{"formula": "TiTe3", "sg": "P21/m", "xc": "HSE06+D3(BJ)", "density of states N(E) averaged over approximately E_F ± 0.4 eV [states/eV per atom]": 0.236, "maximum zone-centre vibrational frequency of the computational cell [1/cm]": 283.2}
{"formula": "3R-NbS2", "sg": "R3m", "xc": "HSE06+D3(BJ)", "density of states N(E) averaged over approximately E_F ± 0.4 eV [states/eV per atom]": 0.601}
{"formula": "Mg9InSn2", "sg": "P4/mmm", "case": "on the lattice of Mg9InGa2", "xc": "SG4", "density of states N(E) averaged over approximately E_F ± 0.4 eV [states/eV per atom]": 0.372}
{"formula": "Cd3Be3S5Te", "sg": "P3m1", "xc": "r²SCAN", "density of states N(E) averaged over approximately E_F ± 0.4 eV [states/eV per atom]": 0.042}
{"formula": "LiCuZn2", "sg": "Immm", "xc": "AM05", "density of states N(E) averaged over approximately E_F ± 0.4 eV [states/eV per atom]": 0.246}
{"formula": "Sc3OsRuAu", "sg": "I4/mmm", "xc": "r²SCAN+SOC", "density of states N(E) averaged over approximately E_F ± 0.4 eV [states/eV per atom]": 0.399, "formation energy referenced to the P4/mmm phases of Sc3Ru2Au and Sc3Os2Au [meV per atom]": -2.274}
{"formula": "MgAu4Sn", "sg": "F-43m", "xc": "PBEsol", "density of states N(E) averaged over approximately E_F ± 0.4 eV [states/eV per atom]": 0.392, "maximum zone-centre vibrational frequency of the computational cell [1/cm]": 223.5}
{"formula": "N2Te3O2", "sg": "C2/c", "xc": "HSE06+D3(BJ)", "remark": "doubtful", "density of states N(E) averaged over approximately E_F ± 0.4 eV [states/eV per atom]": 0.120}
{"formula": "TiAu4", "sg": "I4/m", "xc": "vdW-DF-C09", "density of states N(E) averaged over approximately E_F ± 0.4 eV [states/eV per atom]": 0.738}
{"formula": "La2Co2RhNi", "sg": "C2/m", "xc": "r²SCAN", "remark": "doubtful: it relaxed to a cell whose proportions differ from the given one's by over 8%", "density of states N(E) averaged over approximately E_F ± 0.4 eV [states/eV per atom]": 0.703, "spin polarization near the Fermi level [%]": -29.99, "maximum zone-centre vibrational frequency of the computational cell [1/cm]": 236.9, "maximum spin magnetic moment on a single atom [μ_B]": 1.595, "formation energy referenced to the R-3m phases of La2Rh3Ni and La2Co3Ni [meV per atom]": 7.587}
{"formula": "Mo3GaC2", "sg": "P63/mmc", "xc": "vdW-DF-cx", "density of states N(E) averaged over approximately E_F ± 0.4 eV [states/eV per atom]": 0.671}
{"formula": "ScMnRuSi2", "sg": "I-4m2", "xc": "LDA", "density of states N(E) averaged over approximately E_F ± 0.4 eV [states/eV per atom]": 0.640, "spin polarization near the Fermi level [%]": -15.05, "maximum spin magnetic moment on a single atom [μ_B]": 2.393}